Computed values

Calculations on SnSSe stacked AbC AcB on a SnSe₂ layer, its S side down and Se side up (S-Sn-Se) (anion positions in capital letters, lowest plane first, strained to remove the lattice mismatch) with rev-vdW-DF2 (remark: not checked against measurements; sensitive to the choice of valence shells) yield a spacing of the atomic planes bounding the van der Waals gap of 2.916 Å. Calculations on a parallel bilayer of CdI2-type ZnBr2 on HfSe2 in AbC AbC stacking (sites lettered from the bottom, anions in capitals, strained to a common lattice) with rev-vdW-DF2 (remark: not checked against measurements; sensitive to the choice of valence shells) yield a spacing of the atomic planes bounding the van der Waals gap of 3.143 Å. With optB86b-vdW, we obtain for HfSSe(S-Hf-Se)/GaSe in AbbA BaC stacking, HfSSe on top and its atoms listed from the bottom (anion positions in capital letters, lowest plane first, strained to remove the lattice mismatch) (remark: not checked against measurements; sensitive to the choice of valence shells) a spacing of the atomic planes bounding the van der Waals gap of 3.160 Å. With optB86b-vdW, we obtain for an antiparallel bilayer of H-WTe2 on HfS2 in AbC AcA stacking (anion positions in capital letters, lowest plane first, strained to remove the lattice mismatch) (remark: not checked against measurements; rough, as the gap is nearly or fully closed; sensitive to the choice of valence shells) a spacing of the atomic planes bounding the van der Waals gap of 3.163 Å.